Ba₂Sr₄Cd₃Mo₃O₁₈ [No. 147] by r2SCAN+rVV10 -> magnetization M 0.00 Bohr magnetons per atom
SrZn₁₅SeS₁₅ [No. 7] by r2SCANh -> ΔEf -1.07 eV per atom
Ti2Si [P-62m] by r2SCAN, harmonic -> r2SCAN-calculated lowest optical vibrational frequency at Γ (minus sign for imaginary modes) 165 cm⁻¹, frequency of the top phonon branch at Γ at the r2SCAN level, ignoring LO-TO splitting 468 cm⁻¹, lowest cell-doubling phonon frequency (r2SCAN, negative if imaginary) 118 cm⁻¹, frequency of the most unstable phonon mode from r2SCAN (negative, or 0 if all modes are stable) 0 cm⁻¹, maximum phonon energy ħω_max (r²SCAN) 496 cm⁻¹, phonon DOS centroid (r2SCAN) 266 cm⁻¹
Au₃In₇(211) [No. 229] by r2SCAN meta-GGA -> specific surface energy 0.51 J/m2
LiHf₂ZrSe₆(0001) [No. 162], slab: large by BEEF-vdW, on RPBE's structures -> O adsorption energy (BEEF-vdW) -0.24 eV
CuSc₇Zr₈N₁₆ [No. 139] by r2SCAN meta-GGA -> mean atomic volume 11.7 Å^3/atom
WMnFeAl [F-43m], (110) surface, no spin by r2SCAN meta-GGA -> specific surface energy 3.29 J/m2
TiNbTc(0001) [No. 156] by r2SCAN meta-GGA -> specific surface energy 2.32 J/m2
AlAsO4 [I41md] by G0W0 with spin-orbit coupling -> calculated band-gap energy 3.80 eV
La₃ScO [No. 221] by r2SCAN+rVV10 -> D_calc 5.97 g/cm3, formation energy with respect to competing phases 55 meV atom⁻¹, energy of cohesion 5.20 eV per atom, electronic DOS g(EF) 0.81 per eV per atom
Th2O2S [P-3m1], (10-12) surface by r2SCAN meta-GGA -> specific surface energy 1.16 J/m2
Ti₁₂Tl₅C₈ [No. 187] by r2SCAN meta-GGA -> G 99 GPa
TlTi₆O₄N₄ [No. 11] by r2SCAN meta-GGA -> G 45 GPa, modulus of elasticity 120 GPa
La3YTi2O10 [Pm] by r2SCAN meta-GGA -> compression modulus 121 GPa
Ti₄NiCd₂ [No. 139] by r2SCAN meta-GGA -> mean atomic volume 17.0 Å^3/atom
KLa2AgTe4 [P21/c] by derived from HSE06, and from the study of doping limits (r2SCAN+rVV10, against HSE06's band edges) -> separation of the n-type and p-type Fermi-level pinning energies 0.53 eV
Al₂O₃ [No. 2] by r2SCAN meta-GGA -> ΔEf -3.26 eV per atom; vs measured: Al2O3 (phase not stated): formation enthalpy = -1678.2 kJ/mol (298 K)
BaMgI4 [I41/a], (123) surface by r2SCAN+rVV10 -> specific surface energy 0.27 J/m2
CaFe₄(AsO₄)₂(SO₄)₄ [No. 2] by r2SCAN+rVV10 -> ΔEf -1.66 eV per atom
ZrAl2Si [Pmma] by r2SCAN meta-GGA -> D_calc 4.20 g/cm3, formation energy with respect to competing phases 120 meV atom⁻¹, energy of cohesion 4.78 eV per atom, electronic DOS g(EF) 0.37 per eV per atom
NbIrPt₆B(100) [No. 124] by r2SCAN+rVV10 -> vacuum work function 5.12 eV
AgCd₂InSe₄ [No. 121] by r2SCAN meta-GGA -> G 14 GPa, modulus of elasticity 39 GPa
Sr₂Ta₂O₇ [No. 63] by r2SCAN+rVV10 -> G 77 GPa, modulus of elasticity 195 GPa
KNa3Ni8Co4O16 [Cmmm] by r2SCAN+U+rVV10 -> calculated band-gap energy 2.91 eV
Sr5NiCu4 [Cmcm], (041) surface, no spin by r2SCAN meta-GGA -> specific surface energy 0.42 J/m2
BaGd₆Sc₇O₁₃F [No. 146] by r2SCAN meta-GGA -> ΔEf -3.03 eV per atom
ordered In₀.₂₅Ga₀.₇₅BO₃ [No. 15] by r2SCAN+rVV10 -> magnetization M 0.00 Bohr magnetons per atom
Sr₆Gd₁₂Al₁₂O₄₁ [No. 8] by HSE06 hybrid DFT -> calculated smallest valence-to-conduction band separation at the same k-point 1.70 eV, bandgap calculated with spin–orbit coupling (SOC) 1.26 eV
CsBa₃Mg₇Al₉N₁₆(010) [No. 1] by r2SCAN meta-GGA -> specific surface energy 1.24 J/m2
KSn₂Ge₃ [No. 38] by r2SCAN meta-GGA -> D_calc 4.80 g/cm3, formation energy with respect to competing phases 53 meV atom⁻¹, energy of cohesion 3.25 eV per atom, electronic DOS g(EF) 0.28 per eV per atom
ordered W₀.₅Mo₀.₅O₃ [No. 14] by r2SCAN+rVV10 -> G 40 GPa, modulus of elasticity 94 GPa
orthorhombic Ba₂SiO₄ [No. 62], Hᵢ defect by derived from HSE06, and from the study of a defect (r2SCAN, against HSE06's band edges) -> H⁺ formation energy at the hydrogen donor level 2.26 eV